DFT results

We ran DFT (PBE) on ordered PdSe₀.₅Te₀.₅ (space group P6̄m2) and found that its density of states within about 0.2 eV of the Fermi level is 0.550 states/eV per atom, its shear modulus (Hill average) is 11.40 GPa, its Young's modulus (Hill average) is 33.01 GPa, its elastic constant C11 is 124.6 GPa, its elastic constant C12 is 106.8 GPa and its elastic constant C13 is 81.59 GPa.
When Zr₂PtCu (space group P4/mmm) is calculated with DFT (LDA), the density of states within about 0.2 eV of the Fermi level is 0.978 states/eV per atom.
When NiMo₂ (space group I4/mmm) is calculated with DFT (LDA), the density of states within about 0.2 eV of the Fermi level is 1.461 states/eV per atom and the mean Fermi velocity is 2.013 10⁵ m/s.
We ran revPBE on ZrC (space group Fm3̄m) (lattice fixed to that of TiC) and found that its density of states within about 0.2 eV of the Fermi level is 0.125 states/eV per atom, its shear modulus (Hill average) is 259.0 GPa, its Young's modulus (Hill average) is 667.0 GPa, its elastic constant C11 is 1101 GPa, its elastic constant C12 is 235.2 GPa and its elastic constant C44 is 181.2 GPa. When unstrained ZrC (B1, Fm-3m) is measured, the Young's modulus is 400 GPa. When unstrained ZrC (NaCl type, Fm-3m) is measured, the shear modulus is 165 GPa.
We ran DFT (LDA) on MoReS2Se2 (space group P-6m2) and found that its density of states within about 0.2 eV of the Fermi level is 0.382 states/eV per atom.
We ran DFT (LDA) on PbSi₂C₂Sn (space group Imm2) (pressure: 3 GPa) and found that its density of states within about 0.2 eV of the Fermi level is 0.169 states/eV per atom.
When BaPd₂CSe (space group P4mm) ((100) biaxial strain, ε = +2%) is calculated with SCAN, the density of states within about 0.2 eV of the Fermi level is 0.339 states/eV per atom.
When Cu3Au-type MnNi₃ is calculated with DFT (PBE), the density of states within about 0.2 eV of the Fermi level is 1.024 states/eV per atom, the spin polarisation near the Fermi level is 5.79 % and the largest spin moment on one atom is 3.116 μB. In the lab, it shows an ordered moment of 3.18 μB (Cu3Au type, ordered, for Mn, 298 K, neutron diffraction).
When ordered Hf₀.₇₅Ti₀.₂₅Ge (space group Cmmm) is calculated with DFT (r2SCAN), the density of states within about 0.2 eV of the Fermi level is 0.225 states/eV per atom.
We ran rSCAN on Hf₂NbVSi₄ (space group Pmmm) and found that its density of states within about 0.2 eV of the Fermi level is 0.520 states/eV per atom.
When alpha-Ta ((110) biaxial strain, ε = +3%) is calculated with DFT (r2SCAN), the density of states within about 0.2 eV of the Fermi level is 1.364 states/eV per atom, the mean Fermi velocity is 5.713 10⁵ m/s and the mean in-plane stress, positive in tension is 6.813 GPa.
We ran DFT (PBE) on Mn₇Co (space group Pmmm) and found that its density of states within about 0.2 eV of the Fermi level is 1.212 states/eV per atom, its spin polarisation near the Fermi level is 7.96 % and its largest spin moment on one atom is 2.022 μB.
We ran rev-vdW-DF2 on H2CoO2 (space group P-3m1) (-1.6% biaxial strain in the (0001) plane) (remark: doubtful: the average over energy may be far from the value at the Fermi level itself, and can even change the other way) and found that its density of states within about 0.2 eV of the Fermi level is 0.833 states/eV per atom.
We ran LAK on NiAs-type MoN (space group P63/mmc) and found that its density of states within about 0.2 eV of the Fermi level is 0.453 states/eV per atom and its mean Fermi velocity is 7.140 10⁵ m/s.
We ran DFT (r2SCAN) on Pd₂Si (space group P6₃/mmc) (pressure: 1.5 GPa) and found that its density of states within about 0.2 eV of the Fermi level is 0.418 states/eV per atom.
We ran MS2 on Ba₂RuNbO₆ (space group P4/mmm) and found that its density of states within about 0.2 eV of the Fermi level is 0.204 states/eV per atom, its spin polarisation near the Fermi level is -73.92 % and its largest spin moment on one atom is 0.835 μB.
When RuNi₂Si₆ (space group P3̄m1) ((0001) biaxial strain, ε = +0.8%) is calculated with DFT (PBE), the density of states within about 0.2 eV of the Fermi level is 0.258 states/eV per atom.
We ran DFT (PBE) on Ta6AlSb (space group Pm-3) and found that its density of states within about 0.2 eV of the Fermi level is 1.169 states/eV per atom.
When YHfN₂ (space group P4/mmm) is calculated with DFT (PBE), the density of states within about 0.2 eV of the Fermi level is 0.206 states/eV per atom and the mean Fermi velocity is 9.375 10⁵ m/s.
We ran DFT (r2SCAN) on Pt3NiGeSi3 (space group Pm) (+1.6% biaxial strain in the (001) plane) and found that its density of states within about 0.2 eV of the Fermi level is 0.260 states/eV per atom.
We ran DFT (PBEsol) on Zr₃Co₃Ge₂Si (space group P6̄) and found that its density of states within about 0.2 eV of the Fermi level is 0.717 states/eV per atom, its spin polarisation near the Fermi level is 5.16 % and its largest spin moment on one atom is 0.200 μB.
When Ti₄CN (space group I4̄m2) is calculated with revTPSS, the density of states within about 0.2 eV of the Fermi level is 0.509 states/eV per atom.
We ran rev-vdW-DF2 on NbSi₃C₄ (space group P3m1) and found that its density of states within about 0.2 eV of the Fermi level is 0.322 states/eV per atom.
We ran LAK on ordered Ta₀.₂₅Nb₀.₇₅C (space group C2/m) (lattice fixed to that of TaNb₃N₄) and found that its density of states within about 0.2 eV of the Fermi level is 0.323 states/eV per atom.